First-principles data

Task: estimate the r²SCAN+U+rVV10 result for Pb2WF8 (P-1).
Answer: in-plane electron effective mass 43 m0, electron density-of-states effective mass 20 m0, effective density of states in the conduction band at room temperature 2.2e+21 cm^-3, energy of the next same-spin conduction band above the lowest conduction band 0.96 eV, hole effective mass m_p* 28 m0 and hole eff. mass (in-plane) 31 m0

Task: estimate the r²SCAN+rVV10 result for NaTc12Br25 (P-1).
Answer: in-plane electron effective mass 5.4 m0, electron density-of-states effective mass 5.6 m0, effective density of states in the conduction band at room temperature 3.3e+20 cm^-3, E_CB2 − E_CB1 0.00 eV, hole effective mass m_p* 4.1 m0 and hole eff. mass (in-plane) 2.8 m0

Task: estimate the r²SCAN+rVV10 result for Hf3TeBr7 (Cm).
Answer: in-plane electron effective mass 1.9 m0, electron density-of-states effective mass 4.2 m0, effective density of states in the conduction band at room temperature 2.1e+20 cm^-3, energy of the next same-spin conduction band above the lowest conduction band 0.16 eV, hole effective mass m_p* 11 m0 and hole eff. mass (in-plane) 7.6 m0

Q: What does r²SCAN+rVV10 give for C8H6Cu2I2N2 (P21/c)?
A: The in-plane electron effective mass is 13 m0, the electron density-of-states effective mass is 7.1 m0, the effective density of states in the conduction band at room temperature is 4.7e+20 cm^-3, the E_CB2 − E_CB1 is 0.00 eV, the hole effective mass m_p* is 5.6 m0 and the hole eff. mass (in-plane) is 3.8 m0.